Simulation summary

Crystal  Symmetry  System  Theory  Remark  Result
HfMoWTiO8  Pmmm  -2% biaxial strain in the (100) plane  GGA-PBE  -  unit-cell parameter a 3.100 angstrom; lattice constant b 6.614 angstrom; c 6.778 angstrom; calculated density 7.576 g/cm³; nearest-neighbor distance averaged over all atoms 2.015 angstrom; shortest Mo–neighbor distance in the first coordination shell 2.035 angstrom
MgCd3S2Se2  Amm2  +1.2% biaxial strain in the (010) plane  GGA-PBEsol  -  volume per atom 26.1 Å^3/atom
cubic O6 Sb1 Sr1 Ta1  No. 216  -  GGA-PBEsol  doubtful  orientationally averaged effective hole mass (harmonic average) 1.426 mₑ
monoclinic ordered SnS0.25Te0.75  No. 6  -  optB88-vdW  -  volume per atom 33.3 Å^3/atom